rev-vdW-DF2 on r2SCAN+rVV10 geometries gives one H2O molecule in amorphous La2Si2O7 (at one cell's bottleneck, in a ring of 2 La, 4 Si and 6 O atoms, centred 1.7 Å from the nearest atom of the undisturbed glass, closest contact H to O 1.52 Å) (remark: not checked against measurements; a learned potential made the glass; for the intact gas, which may also react with the glass; a lower path may be missing; the energy may include a settling of the glass; a lower site may be missing) a migration energy E$_{m}$ (deepest site to the peak of the lowest-barrier path across the glass) of 1.85 eV.